Simulation summary

monoclinic La2Y3Pd2 [C2/m] | r2SCAN meta-GGA | partial DOS of La 5d states at EF per eV and La atom 1.18 | partial DOS of La 4f states at EF per eV and La atom 0.10 | partial DOS of Y 4d states at EF per eV and Y atom 0.82 | partial DOS of Pd 4d states at EF per eV and Pd atom 0.10
monoclinic K2In3Cl8 [C2/m] | r²SCAN+rVV10 | plasma energy 1.26 eV | Fermi velocity vF (rms) 3.19 ×10⁵ m/s | bulk resistivity × electron mean free path 98.3 ×10⁻¹⁶ Ω m² | ħω_p,min 0.07 eV | max. plasma freq. 2.16 eV | resistivity–mean free path product along the best axis 33.4 ×10⁻¹⁶ Ω m²
rhombohedral CuTi2S4 | r2SCAN meta-GGA | magnetisation μ0M 0.090 T | spin polarization of the density of states at the Fermi level 86 %
tetragonal Ca2Ni3RhGe4 [P-4m2] | r2SCAN meta-GGA | partial DOS of Ca 3d states at EF per eV and Ca atom 0.31 | partial DOS of Ni 3d states at EF per eV and Ni atom 0.43 | partial DOS of Rh 4d states at EF per eV and Rh atom 0.50 | partial DOS of Ge 4s states at EF per eV and Ge atom 0.025 | partial DOS of Ge 4p states at EF per eV and Ge atom 0.35
monoclinic Na3Ca2NpSe6 [C2/m] | r²SCAN+rVV10 shifted to the HSE06 gap | refractive index in the long-wavelength limit 2.51 | high-frequency dielectric constant ε∞ 6.32 | real refractive index (589 nm) 2.81 | long-wavelength birefringence 0.154 | double refraction for 589 nm light 0.400 | direct optical absorption onset E_onset at 1 μm⁻¹ 1.44 eV
DyZnIn [P63/mmc] | r2SCAN meta-GGA | shear modulus of elasticity 51.0 GPa | E-modulus 124 GPa | Poisson ratio (ν) 0.22 | ρ 8.49 g/cm3 | modulus of hydrostatic compression 70.1 GPa | universal anisotropy index A^U 0.37
Cu2Au5Ga2 [C2/m] | r2SCAN meta-GGA (remark: metallic, and in good metals electrons carry most of the heat) | ratio of bulk modulus to shear modulus 5.86 | longitudinal sound velocity 3.26 km s⁻¹ | S-wave velocity VS 1.21 km s⁻¹ | Debye sound velocity vD 1.38 km s⁻¹ | θD 162 K | minimum lattice thermal conductivity κ_min 0.49 W/m·K
SrYZn2 [P4/mmm] | r2SCAN meta-GGA | L* value 75 | redness (a*) 3 | CIELAB b* -6 | CIELAB chroma 7
monoclinic CaBi(BF4)F6 [P21/c] | r2SCAN meta-GGA | ratio of bulk modulus to shear modulus 2.27 | longitudinal sound velocity 3.56 km s⁻¹ | S-wave velocity VS 1.87 km s⁻¹ | Debye sound velocity vD 2.09 km s⁻¹ | θD 259 K | minimum lattice thermal conductivity κ_min 0.70 W/m·K
C14H14S2 [P21] | r2SCAN meta-GGA | r2SCAN band gap without spin-orbit coupling 3.79 eV
Fe2TiV3(PO4)6 [P1] | HSE06 hybrid DFT | largest absolute integrated magnetization in any Fe atomic sphere 3.57 μ_B | largest absolute integrated magnetization in any V atomic sphere 1.52 μ_B
monoclinic MgMnGe2O6 [C2/c] | r²SCAN+U shifted to the HSE06 gap | refractive index n at 5° from [010] (λ = 589 nm) 1.83 | 589 nm refractive index along an indicatrix axis inclined at 33° to a 1.83 | refractive index at 45° from [001] at a wavelength of 589 nm 1.86
orthorhombic Sc2Rh3Pd3 [Pmmm] | r2SCAN meta-GGA | ρλ along the worst axis 15.3 ×10⁻¹⁶ Ω m²
monoclinic C5H11NNiO7S [P21] | r²SCAN+rVV10 | calculated min. direct gap 3.40 eV
C16H20MnN8O6 [P-1] | r²SCAN+rVV10 shifted to the HSE06 gap | refractive index in the long-wavelength limit 1.82 | high-frequency dielectric constant ε∞ 3.31 | real refractive index (589 nm) 1.61 | long-wavelength birefringence 0.494 | double refraction for 589 nm light 0.369 | direct optical absorption onset E_onset at 1 μm⁻¹ 1.89 eV
LaMoN3 [P21/m] | r2SCAN meta-GGA | Vzz(La) -14.2 ×10²¹ V/m² | (Vxx − Vyy)/Vzz at the La site 0.95 | La NQCC (absolute value) 70.6 MHz | frequency of the uppermost La NQR line 13.7 MHz | Vzz(Mo) -7.69 ×10²¹ V/m² | (Vxx − Vyy)/Vzz at the Mo site 0.20
monoclinic Tl3PaNp2S6 [C2/m] | HSE06 hybrid DFT | calculated Eg (one spin channel) 2.88 eV
Ca2Ir2In3Ga [Cm] | r2SCAN meta-GGA | interband imaginary permittivity ε″ at 3 eV 13 | interband imaginary permittivity ε″ at 5 eV 5.6
monoclinic Tl3LaCe2Se6 [C2/m] | HSE06 hybrid DFT | calculated min. direct gap 2.56 eV
monoclinic MoFeNi [C2/m] | r2SCAN meta-GGA | site-projected magnetic moment of Fe 2.52 μ_B | site-projected magnetic moment of Ni 0.09 μ_B
orthorhombic TlCuSn2S4 [Cmcm] | r2SCAN meta-GGA | 400–700 nm absorption cross section per volume of a sphere in water in the small-particle limit 9.3 μm²/μm³ | 700–1350 nm absorption cross section per volume of a sphere in water in the small-particle limit 11 μm²/μm³
Cs3BaSr2Br9 [P-3m1] | r²SCAN+rVV10 shifted to the HSE06 gap | direct optical absorption onset E_onset at 1 μm⁻¹ 5.58 eV | calculated optical absorption onset relative to Eg 0.25 eV | direct optical absorption onset E_onset at 10 μm⁻¹ 6.38 eV | optical absorption coefficient for vertical transitions at a wavelength of 589 nm 0.00 per μm | maximum theoretical PV efficiency for a 0.5-micrometer-thick absorber (direct absorption only) 0.0 %
orthorhombic Y4As3Te [Pmmm] | r²SCAN+rVV10 | optical dielectric constant (real part, 633 nm) 8.9 | imaginary part of the dielectric function at 633 nm 5.8
tetragonal Y3ScIn12 [P4/mmm] | r2SCAN meta-GGA | 4d orbital population per Y atom (occupied states) 2.4 | normalized first moment of the occupied Y 4d projected density of states about EF -2.23 eV | 3d orbital population per Sc atom (occupied states) 2.0 | normalized first moment of the occupied Sc 3d projected density of states about EF -1.69 eV | 5s orbital population per In atom (occupied states) 1.1 | normalized first moment of the occupied In 5s projected density of states about EF -5.57 eV
tetragonal FeRh6Pt2 [P42/mnm] | r2SCAN meta-GGA | volume 14 Å3/atom
Pt12Zn3Ga [P4/mmm] | r2SCAN meta-GGA | interband imaginary permittivity ε″ at 3 eV 14 | interband imaginary permittivity ε″ at 5 eV 5.4
tetragonal BaIrAsF [P4/nmm] | r2SCAN meta-GGA | shear modulus of elasticity 47.5 GPa | E-modulus 121 GPa | Poisson ratio (ν) 0.27 | ρ 8.64 g/cm3 | modulus of hydrostatic compression 84.6 GPa | universal anisotropy index A^U 0.27
hexagonal VMnP [P-62m] | r2SCAN meta-GGA | 3d orbital population per V atom (occupied states) 4.1 | normalized first moment of the occupied V 3d projected density of states about EF -2.41 eV | 3d orbital population per Mn atom (occupied states) 5.9 | normalized first moment of the occupied Mn 3d projected density of states about EF -2.71 eV | 3p orbital population per P atom (occupied states) 3.8 | normalized first moment of the occupied P 3p projected density of states about EF -5.53 eV
orthorhombic Ca3C3Cl2 [Cmcm] | r2SCAN meta-GGA | energy separation between the two highest valence bands 0.00 eV
ScAl7 [Fm-3m] | r2SCAN meta-GGA | Bader volume averaged over Sc sites 11.3 Å³ | Bader volume averaged over Al sites 17.5 Å³
monoclinic C10H12CoN2O6S [C2/c] | r²SCAN+rVV10 | heat of formation -0.5 eV/atom
orthorhombic CsK2CuS2 [Pnnm] | r²SCAN+rVV10 | mh* along a 2.3 m_e | effective hole mass parallel to b 3.1 m_e | mh* along c 15 m_e